Computed values

We ran DD-r2SCAN on copper on the hafnium site in monoclinic hafnium oxide (net spin 2 μB at charge -1 and 1 μB at charge -2, in a metastable form at charge -1) (remark: such values missed their lab check) and found that its vertical emission energy if radiative (electron capture at charge -1) is 3.31 eV and its vertical photoionization energy (electron release from charge -2) is 6.07 eV.